Simulation summary

Within HSE06 on r2SCAN geometries, an O atom (bonded to 2 Ga and 2 Zn; 2.86 Å from the defect) at an O vacancy (charge 0; the missing O was bonded to 2 Ga and 1 Zn; nearest metals Zn at 1.4 Å, Ga at 1.6 Å, Ga at 2.6 Å, Ga at 3.2 Å and Zn at 3.5 Å) in InGaZnO4 (amorphous, quench rate = 3 K/ps) (remark: such values missed their lab check; a learned potential made the glass) is found to have an oxygen-17 quadrupolar coupling C_Q of 3.90 MHz.
Within CCSD(T)//ωB97X-D3(BJ), the removal of NH3 from gaseous Pt(CO)2(NH3) to leave Pt(CO)2 (remark: not checked against measurements) is found to have a BDE(0 K) of 0.39 eV.
The reaction Ru(EtCp)(NC4H4) → Ru(NC4H4)* + EtCp* (Ru(EtCp)(NC4H4) = (ethylcyclopentadienyl)(pyrrolyl)ruthenium) on Cu (111), bare (supercell area of 0.88 nm²) was studied in rev-vdW-DF2//r2SCAN+rVV10 (remark: not checked against measurements), where its reaction energy from the separated reactants to the adsorbed products equals -0.01 eV.
vanadium(II) chloride (C2/m, monoclinic) was studied in rev-vdW-DF2 (remark: open d shells are described poorly without a U), where its minimum Cl-Cl distance equals 3.373 angstrom and its minimum Cl-V distance equals 2.457 angstrom.